Within harmonic transition-state theory on rev-vdW-DF2, the reaction O2* → 2 O* on Ru(10-15) precovered with 5.9 C2H5 per nm² (1.35 nm² cell) (remark: this method missed its lab check on clean surfaces' barriers; the layer has a lower arrangement that the search missed; the layer rearranges into a higher form than its reference, and a lower one may exist; the search may have missed a lower arrangement of the layer; any barrier to entering the layer is left out) is found to have a log10 of the reactive sticking probability at 300 °C, assuming no blocking by the layer of 0.0.
*BH$_{3}$ → *BH$_{2}$ + *H on Mo(110) predosed with fluorine to 7.1 atoms nm⁻² (slab area 1.12 × 10⁻¹⁴ cm² per cell) was studied in harmonic transition-state theory on rev-vdW-DF2 (remark: this method missed its lab check on clean surfaces' barriers; the layer rearranges into a higher form than its reference, and a lower one may exist; any barrier to entering the layer is left out), where its log10 of the reactive sticking probability at 300 °C, assuming no blocking by the layer equals 0.0.